formula & space group & system & functional & remark & result \\
\hline
TiNb$_4$Mo$_5$ & P4/mmm, No. 123 & (110)-oriented surface, film 6.8 angstroms in thickness & HSEsol & doubtful: it includes the strain energy of another functional's geometry & specific surface energy 3.02 J/m^2 \\
In2Ga3As4Sb & I-4m2 & neutral Sb-on-Ga antisite (site 2 of 2), 30-atom cell, from the pure elements & MACE-MPA-0 (machine-learned potential) & - & formation energy 1.52 eV \\
Mo2Pd10CuAg3 & Amm2 & - & HSE & doubtful: it includes the strain energy of another functional's geometry & formation energy referenced to the I4/mmm phases of MoPd$_5$Ag$_2$ and MoPd$_5$Cu$_2$ 10.51 meV atom⁻¹ \\
TbAl3B4O12 & R32 & Cl substituting for O (site 1 of 3), 1 in 24 & MACE-MPA-0 (machine-learned potential) & - & ΔE$_{sub}$ 5.12 eV \\